First-principles data

crystal  case  method  remark  result
GeSe glass  reaction Ge-Ge + H2 → Ge-H + H-Ge of one molecule with one Ge-Ge bond, at a 2.55 Å bond chosen as representative, where the Ge under attack is bound to 2 Se and 2 Ge and the departing Ge to 3 Se and 1 Ge, the latter's back bonds at 105°, 115° and 132° to the bond  transition-state theory on r2SCAN+rVV10  not checked against measurements; a learned potential made the glass; other bonds change too; includes a lasting rearrangement of the glass; a higher saddle may lie on the way; no tunnelling or back reaction  log₁₀ of the pseudo-first-order rate constant per bond in s⁻¹, in equilibrium with gas at 1 bar and 400 °C -5.5; log₁₀ of the pseudo-first-order rate constant per bond in s⁻¹, in equilibrium with gas at 1 bar and 900 °C -0.4
H12Si108 model of a-Si:H with 10% H  reaction Si-Si + HCl → Si-Cl + H-Si of one molecule with one Si-Si bond, single bond picked as typical, 2.29 Å, attacked Si with 1 H and 3 Si, leaving Si with 4 Si, bond angles to it 103°, 113° and 123°  transition-state theory on r2SCAN+rVV10  not checked against measurements; a learned potential made the glass; some cells of the glass have a lower form; may be several orders of magnitude too high; the attacked bond doesn't fully break; no tunnelling or back reaction  log₁₀ of the pseudo-first-order rate constant per bond in s⁻¹, in equilibrium with gas at 1 bar and 25 °C -12.1
La2Si2O7 glass  reaction Si-O + H2S → Si-SH + H-O of one molecule with one Si-O bond, for one 1.61 Å Si–O bond chosen for a low-energy transition state, attacked Si bonded to 4 O, leaving O bonded to 1 Si and 2 La at 99° and 109° to that bond  transition-state theory on r2SCAN+rVV10  not checked against measurements; a learned potential made the glass; other bonds change too; may be several orders of magnitude too high; the search is unsure in glasses with a metal; the attacked bond doesn't fully break; no tunnelling or back reaction  log₁₀ of the pseudo-first-order rate constant per bond in s⁻¹, in equilibrium with gas at 1 bar and 25 °C -22.6